Computed values

| compound | theory | shortest Ir-Ir bond length at the adsorbate/surface interface [Å] | shortest C–Ir bond length between adsorbate and surface [Å] | longest carbon-carbon bond length in the adsorbate [Å] | longest intra-adsorbate Ir-C bond length [Å] |
|---|---|---|---|---|---|
| Ir(CH₂CHCCH₂) on Ir(111) | rev-vdW-DF2 | 2.47 | 1.98 | 1.48 | 2.15 |